Task: estimate the HSE06 (relaxed in HSE06) result for interstitial O in amorphous InGaZnO4 of low density (4.75 g/cm³) (Fermi level at the conduction band minimum, against ½O2) (remark: a learned potential made the glass; not checked against measurements, and a related check on crystals missed).
Answer: standard deviation of the formation energy over sites, charge state 0 0.20 eV, standard deviation of the formation energy over sites, charge state -1 0.32 eV and standard deviation of the formation energy over sites, charge state -2 0.32 eV